compound & case & theory & remark & result \\
\hline
the gas-phase dissociative ionization e⁻ + SiMe3(OCH2CF3) → SiMe2(OCH2CF3) + CH3⁺ + 2 e⁻ & - & B2GP-PLYP-D3(BJ)//ωB97X-D3(BJ) & not checked against measurements & minimum energy thermochemically required for the reaction at 0 K 13.68 eV \\
CH$_{2}$CCHC* → CHCCHC* + H* on Ru(0001) & - & r²SCAN+rVV10//rev-vdW-DF2 & the same calculation in rev-vdW-DF2 missed its lab check & reaction barrier measured from the adsorbed reactant 0.40 eV \\
the aqueous equilibrium [Pt(OH)4(H2O)2] ⇌ [Pt(OH)5(H2O)]⁻ + H⁺ & - & ωB97M-V/SMD//B3LYP-D4 with 12 explicit outer waters & this method missed its lab check; the method's mean absolute error on like measurements is 1.6 log units & pKa value at 25 °C 5.1; standard reaction Gibbs energy at 25 °C 29.3 kJ mol⁻¹ \\
atomic N adsorbed on bare hexagonal La2O3(0001) & coverage of 0.83 × 10¹⁴ cm⁻² & RPBE-D3//r²SCAN+rVV10 & not checked against measurements; a bond of the surface opens & adsorption energy (negative if bound) -2.06 eV; E$_{ad}$ referenced to 0.5 N$_{2}$ 3.00 eV \\
single gas-phase pair of neutral S and Sc atoms & lab energies for S on stationary Sc, classical scattering off the repulsive wall of the lowest electronic state found & scalar-relativistic r²SCAN & not checked against measurements & nuclear stopping cross section at 171 eV 273 eV Å²; nuclear stopping cross section at 514 eV 484 eV Å²; nuclear stopping cross section at 1713 eV 730 eV Å²; nuclear stopping cross section at 5139 eV 959 eV Å² \\
single Cu adatom on graphene under 3% of biaxial tension & - & transition-state theory on PBEsol with r²SCAN+rVV10's prefactor & the same calculation in r2SCAN+rVV10 missed its lab check on barriers; only a scale, as the barrier is under 3 kT & rate constant k$_{hop}$(25 °C) per path, easiest direction 6.3e+11 s⁻¹; rate constant k$_{hop}$(100 °C) per path, easiest direction 7.9e+11 s⁻¹; rate constant k$_{hop}$(250 °C) per path, easiest direction 1e+12 s⁻¹; rate constant k$_{hop}$(400 °C) per path, easiest direction 1.2e+12 s⁻¹ \\
the transition state of the gas-phase reaction HCl + Si(OCH3)(OSiH3)3 → Si(OH)(OSiH3)3 + CH3Cl & singlet path; second reactant: a molecular model of a methoxy group; surface modeled: silica & ωB97X-D3(BJ) & - & imaginary frequency magnitude 587 cm-1; Σq_Hirshfeld (atoms of reactant 1) -0.21 e \\
gaseous ReBr3 & - & ωB97M-V//PBE0-D3(BJ) & - & triplet energy relative to the quintet 33.8 kJ mol⁻¹; energy of the broken-symmetry singlet relative to the quintet 66.7 kJ/mol \\